Computed values

ωB97M-V//r²SCAN+rVV10 predicts that clean amorphous HfO$_{2}$ with adsorbed CF$_{2}$ (adsorbed as the whole molecule, 0.84 per square nanometre) (remark: not checked against measurements; one small patch, and a learned potential made the glass; at best metastable, as a reacted form is lower in r2SCAN+rVV10) has an adsorption energy, negative when adsorption is favourable of -2.12 eV.

r²SCAN+rVV10 gives the band of the antisymmetric C-H stretch of CH3 bonded to Al (2 modes per cell) at the reacting site after the step O-H* + O-AlMe2* → (O)2AlMe* + CH4 (earlier: AlMe3 monomer binds at O-H and loses Me as CH4) on amorphous InGaZnO$_{4}$ slab bearing 6.9 OH per square nanometer of surface (simulation cell of 1.2 nm²) (remark: not checked against measurements; one small patch, and a learned potential made the glass; noisy force constants; the product may have lower forms) an infrared band strength per cell for out-of-plane polarisation of 3.6 km/mol.

PBEsol ΔSCF on r²SCAN+rVV10 geometries gives an O atom (bonded to O, and to Ga of the surface) of intact adsorbed O3 on bare GaN(10-10) (coverage 1.01 per nm²) (remark: its lab check passed, but had no case like this; at best metastable, as a reacted form is lower; less sure, as electrons probably drifted into a level that the hole pulls down) a BE(O 1s) relative to E$_{vac}$ of the surface prior to adsorption (single-line experimental calibration) of 536.72 eV.

TASK predicts that Sb on Si's site near the interface of SiO2 on Si3N4 (1.3 Å into the amorphous SiO2 from interface 2, at a site bonded to 1 N + 3 O) (remark: one site in one model; the same calculation in HSE06 missed its lab check) has a defect effective U parameter centered on charge state 0 of 0.89 eV.

r²SCAN on HSE06 geometries gives N replacing O complexed with N replacing O in monoclinic zirconia (P2$_{1}$/c, monoclinic) (charge +1, spin 1/2, on the O site with 3 Zr at a mean 2.09 Å and the O site with 3 Zr at a mean 2.09 Å, about C1 symmetry, nucleus: O with 4 Zr at 2.16 to 2.28 Å, 5.09 Å from the atom with the most spin) a ¹⁷O quadrupole coupling constant of -0.88 MHz and a spin density integrated over the atom's Voronoi cell of 0.008 electrons.

r²SCAN+rVV10 gives the reaction OH* + N2H4 → NHNH2* + H2O (surface group's replacement) on hydroxylated cubic bixbyite In$_{2}$O$_{3}$(111) with 3.4 bridging OH groups per nm² (surface supercell of 1.78 nm²) (remark: not checked against measurements) a pre-reaction adsorption energy, negative when bound of -1.46 eV, an energy of the separated products relative to the separated reactants of -0.32 eV, an energy of the adsorbed products relative to the separated reactants, before desorption of -1.03 eV and a desorption energy of the gaseous product of 0.71 eV.

r²SCAN with semicore states predicts that a Ga atom (bonded to 4 O at 1.81 to 1.87 Å) (the 3rd highest in coupling of 3 such) in amorphous ternary oxide containing gallium and zinc in a mole ratio of 2 to 1 (non-defective cell, melt-quench realization 3) (remark: such values missed their lab check; a learned potential made the glass) has a NQCC C_Q for Ga-71 of -15.8 MHz.

HSE06 hybrid DFT predicts that Re replacing Al in 2H-aluminum nitride (total magnetic moment 2 μB for q = +2 and 1 μB for q = +1) (remark: such barriers missed their lab check, and real ones can be far lower) has a non-radiative electron-capture barrier by Marcus theory, starting from charge state +2 of 2.15 eV, a classical activation energy for hole capture at charge +1, from the CC diagram of 1.04 eV and a Marcus-theory energy barrier to hole capture, initial charge +1 of 0.86 eV.